First-principles data

Formula; Symmetry; Case; Method; Result
YTi₂N₃; P3̄m1; -; GGA-PBEsol; lowest optical phonon at the zone centre (negative if imaginary) 164.3 cm⁻¹
NbPt; P4/nmm; -; rSCAN; volume 16.5 Å³/atom
SrMgAu₂Sn₂; P3̄m1; -; GGA-PBEsol; "elastic constant C33 71.63 GPa; elastic constant C44 13.09 GPa; Poisson's ratio (Hill average) 0.351; longitudinal speed of sound in a polycrystal 3.202 km/s; transverse speed of sound in a polycrystal 1.532 km/s; elastic Debye temperature 179.3 K"
La₂Ag₂O₅; C2/m; P = 2 GPa; rev-vdW-DF2; density of states within about 0.2 eV of the Fermi level 0.280 states/eV per atom